First-principles data

In the lab, unstrained Mg2SiO4 (forsterite, Pnma) shows a band gap of 8.4 eV (single crystal). forsterite (magnesium orthosilicate) (-0.75% uniaxial strain parallel to [100]) was studied in HSE06@PBE, where its calculated smallest direct gap equals 6.736 eV.

hexagonal WMoTe₄ (P6̄m2) was studied in PBE0@PBE, where its calculated smallest direct gap equals 2.041 eV.